Computed values

MACE-MPA-0 (machine-learned potential) gives AlCoTi in #107 a cell volume per atom of 13.9 A^3/atom.
WC predicts that Sr2TiNbO6 in P4/mmm (-1.6% biaxial strain in the (110) plane) has a cell volume per atom of 12.2 A^3/atom.
GGA-PBE gives WC-type CMo a cell volume per atom of 10.4 A^3/atom.
GGA-PBEsol predicts that ordered Hf0.5Zr0.5O2 in #115 (+2% biaxial strain in the (001) plane) has a cell volume per atom of 11.3 A^3/atom.
PET-MAD-S 1.6+D3(BJ) (machine-learned potential) predicts that HfSSe in P3m1 has a cell volume per atom of 23.6 A^3/atom.
SevenNet-0 (machine-learned potential) predicts that Ru2PtAgAl2 in P4mm (remark: doubtful: it relaxed to a cell whose proportions differ from the given one's by over 8%) has a cell volume per atom of 14.7 A^3/atom.
MACE-MPA-0+D3(BJ) (machine-learned potential) gives Al4AsP2Sb in #111 a cell volume per atom of 22.6 A^3/atom.
r²SCAN predicts that Cd3Se2Te in #186 has a cell volume per atom of 31.0 A^3/atom.
SevenNet-0 (machine-learned potential) gives O4TaTi in #65 (-0.5% biaxial strain in the (100) plane) a cell volume per atom of 11.4 A^3/atom.
GGA-PBE predicts that N2ScTi in #59 (+2% uniaxial strain along [010]) has a cell volume per atom of 10.6 A^3/atom.
GGA-PBEsol gives FeKSe2 in #15 (+2% biaxial strain in the (001) plane) a cell volume per atom of 26.5 A^3/atom.
GGA-PBE gives SnGeSi4N8 in Pm (+1% biaxial strain in the (001) plane) a cell volume per atom of 12.1 A^3/atom.